DFT results

wurtzite AlN in P6₃mc, Ca substituting for Al neighboring a H interstitial defect, charge 0, Cs symmetry by PBEsol at r²SCAN's lattice -> d(H–N) at the defect 1.039 angstrom, d(H···N) from the defect H to the closest acceptor it faces 2.098 angstrom